First-principles data

With rev-vdW-DF2, we obtain for the (010) surface of gamma-Y2Si2O7 (space group P21/c) (10.8 Å film) (remark: doubtful: it includes the strain energy of another functional's geometry) a specific surface energy of 1.2 J/m². With r²SCAN+rVV10, we obtain for Cr4 Fe1 N2 Ru3 (space group I4/mmm) a density of states N(E) averaged over approximately EF ± 0.4 eV of 1.081 states/eV per atom. With PW91, we obtain for CrB-type calcium monosilicide (remark: doubtful) a ⟨vF⟩ of 3.458 10⁵ m/s. With AM05, we obtain for N substituting for O (site 2 of 3) in NaLaZr2O6 (space group Imm2) (1 in 18) a total spin moment per cell of 1 μ_B and a highest spin moment of any atom of 0.789 μ_B. Calculations on Al2 As1 Sb1 (space group Pmm2) with DFT (PBE) yield a conduction-band effective mass of 0.15 m₀. Calculations on a (11-20) film of Ca2N (about 9 Å thick, with Ba for the outermost Ca) with DFT (PBEsol) yield a density of states N(E) averaged over approximately EF ± 0.2 eV of 0.354 states/eV per atom. Calculations on a sheet of AlGaCl6 (space group C2) (2 layers) with DFT (r2SCAN) yield a calculated lowest direct bandgap of 4.387 eV. With DFT (PBE), we obtain for the point defect Si_N in Ga1 N2 Sc1 (space group R3̄m) (with 7.14% silicon) an a-axis length of 3.234 angstrom, a c of 15.17 angstrom, an average distance from the impurity site to the 6 nearest atoms of 2.551 angstrom and an atomic volume change ΔΩ/Ω0 of 7.548 %. With DFT (PBEsol), we obtain for Mg5S4Te (space group R-3m) a volume of 19 Å3/atom. Calculations on Li3NbS4 (space group P-43m) with PET-OMAD-S (machine-learned potential) yield a bulk modulus B of 11 GPa. Calculations on rutile-type silicon dioxide(110) (film thickness 8.9 Å) with DFT-LDA yield a CBM depth below vacuum of 4.6 eV. Experiment gives SiO2 (amorphous) an electron affinity of 0.9 eV (298 K). Calculations on Hf3 La4 O12 (space group R3̄) with DFT (PBEsol) yield a crystal density of 8.361 g/cm3, an average nearest-neighbor distance of 2.131 angstrom, an a-axis length of 5.777 angstrom, a c of 26.45 angstrom and a mean Hf–neighbor distance (6 nearest neighbors) of 2.084 angstrom. With MACE-MPA-0 (machine-learned potential), we obtain for Ge1 Si1 Sn1 (space group Imm2) an enthalpy of formation of 0.1 eV/atom. Calculations on the (110) surface of SnS₂ (tin(IV) sulfide) (space group I4̄2d) (film thickness 9.5 Å) with DFT-LDA yield a calculated band gap Eg of 1.3 eV. As measured, SnS2 (P-3m1) has a band gap of 2.1 eV (n-type). With DFT (PBEsol), we obtain for Al3 As5 Ga3 P1 (space group Cm) an enthalpy of formation of -0.4 eV/atom. With DFT (PBE), we obtain for Ga1 Ru3 (space group P6₃/mmc) a density of states N(E) averaged over approximately EF ± 0.2 eV of 1.373 states/eV per atom, a spin polarisation in the vicinity of the Fermi level of 15.22 % and a highest spin moment of any atom of 0.240 μ_B. With DFT (PBEsol), we obtain for Al2 As1 Ga1 In1 Sb3 (space group Pm) a mean Ga–neighbor distance (4 nearest neighbors) of 2.593 angstrom and a mean In–neighbor distance (4 nearest neighbors) of 2.763 angstrom. Calculations on the (10-10) surface of WN (space group P63mc) (10.1 Å film) with optB86b-vdW (remark: doubtful: it includes the strain energy of another functional's geometry) yield a specific surface energy of 1.5 J/m². With PBE+D3(BJ), we obtain for the point defect Cd_Al in Al1 In1 O3 (space group R32) (with 25% cadmium) a total spin moment per cell of 1 μ_B and a highest spin moment of any atom of 0.117 μ_B. With MACE-MPA-0 (machine-learned potential), we obtain for Hf1 O6 Pb2 Ti1 (space group R3m) a stiffness matrix element C11 of 151.5 GPa, a stiffness matrix element C12 of 177.7 GPa, a stiffness matrix element C13 of 64.28 GPa, a stiffness matrix element C33 of 197.5 GPa and a stiffness matrix element C44 of -190.5 GPa. With PET-OMAD-S (machine-learned potential), we obtain for a neutral Ge vacancy (site 4 of 9) in Ge9Sn (space group R3m) (30-atom cell, Sn-rich) a ΔEf of 2.3 eV. With DFT-LDA, we obtain for MnFe3 (space group R-3m) a density of states N(E) averaged over approximately EF ± 0.4 eV of 1.278 states/eV per atom, a spin polarisation in the vicinity of the Fermi level of 40.58 % and a highest spin moment of any atom of 2.031 μ_B. With DFT (PBE), we obtain for a neutral Li interstitial in hexagonal LiO (space group P63/mmc) (32-atom cell) a maximum host-atom displacement Δr_max of 0.981 angstrom. With DFT (PBEsol), we obtain for the point defect Ag_Ti in Ge2 Nb1 Ti1 (space group Amm2) (with 11.1% silver) an a-axis length of 8.120 angstrom, a b lattice parameter of 3.282 angstrom, a c of 4.888 angstrom, an average distance from the impurity site to the 12 nearest atoms of 2.886 angstrom and an atomic volume change ΔΩ/Ω0 of 0.583 %.